Q: What does PBEsol on HSE06 geometries give for the point defect Nb_i in Si (charge 0, spin 1/2, about C3v symmetry, nucleus: Nb with 10 Si at 2.45 to 2.81 Å, part of the defect and with the most spin) (remark: not checked against measurements; sensitive to the k-mesh)?
A: The eQV_zz/h of the ⁹³Nb nucleus is -14.0 MHz.